We ran harmonic transition-state theory on r2SCAN+rVV10//rev-vdW-DF2 on the reaction SiH2CH3(a) → SiHCH3(a) + H(a) on PtSi(011), Si termination, b < a < c axis convention (remark: the same calculation in rev-vdW-DF2 missed its lab check on barriers) and found that its log10 of the forward rate constant in s⁻¹ (200 °C) is 5.1, its log10 of the forward rate constant in s⁻¹ (300 °C) is 6.3, its log10 of the forward rate constant in s⁻¹ (400 °C) is 7.2 and its log10 of the backward rate constant in s⁻¹ (300 °C, per site at unit coverages) is 3.5. When Ag at the Σ3 (110) twist grain boundary in bcc Mo (most stable site, one solute atom per 0.84 nm²) is calculated with r²SCAN, the shortest Ag-Mo distance from the solute is 2.71 Å, the Bader charge of the Ag solute is -0.63 e and the Voronoi volume of the Ag solute is 16.4 Å³. When a (010)-oriented freestanding β-Ga2O3 (C2/m) film 5 cation layers thick (indexed on a 12.2 × 3.0 × 5.8 Å cell, bare) is calculated with LDA on r2SCAN+rVV10 geometries (remark: not checked against measurements; it may have no barrier to the lower form; only metastable), the surface energy (mean of both faces) is 1.82 J/m², the energy relative to the bulk β (C2/m) phase is 784.6 meV per cation and the magnitude of the difference between its faces' vacuum levels is 0.73 eV. When fluorine replacing one silicon atom 4.6 Å beneath the C54-phase TiSi2(131) surface terminated by silicon and titanium (axes a < b < c) is calculated with rev-vdW-DF2, the height of F above the clean surface's top atoms is -4.61 Å, the displacement of F from the lattice site is 0.57 Å, the distance from F to the nearest Ti is 2.05 Å, the Bader charge of F is -0.79 e and the largest displacement of a host atom is 0.24 Å. When W at an interstitial site in tetragonal zirconia (in the growth that favours it most, with chemical potentials relative to the elements of 0 eV for W) is calculated with r2SCAN with HSE06 band edges (remark: a lower state may be missing; an unsure finite-size correction; not checked against measurements), the formation energy with Fermi level at valence band top (charge +6) is -13.82 eV and the formation energy with Fermi level at valence band top (charge +4) is -8.53 eV. When the reaction OSiO* → SiO* + O* on Al-terminated θ-CuAl2(001) is calculated with harmonic transition-state theory on RPBE//rev-vdW-DF2, the log10 of the backward rate constant in s⁻¹ (300 °C, per site at unit coverages) is 5.7. We ran r2SCAN+rVV10 on P21/c ZrO2 with 6.25% of the cations replaced by C (stress-free, one quasi-random Zr30C2O64 cell) and found that its effective coordination number of C is 3.0, its mean bond length of C is 1.284 Å, its effective coordination number of Zr is 6.6, its mean bond length of Zr is 2.138 Å, its effective coordination number of O is 3.1 and its mean bond length of O is 2.055 Å. When electron-impact ion-pair formation from gas-phase HfH2F2 giving HfH2F⁺ and F⁻ is calculated with r2SCAN-D4//ωB97X-D3(BJ) (remark: not checked against measurements), the thermochemical threshold energy at 0 K is 11.47 eV.